compound; symmetry; case; theory; calculated band gap Eg [eV]
CaMgF4; Cmmm; +2.4% uniaxial strain along [100]; GGA-PBE; 6.6